Simulation summary

HSE06 gives diffusion of O-site F via O vacancies in monoclinic HfO₂ (P2₁/c) (monoclinic, charge state +1) a migration barrier (within the (1 0 0) plane) of 3.15 eV and a top of the highest hop in which the guest moves of 2.47 eV.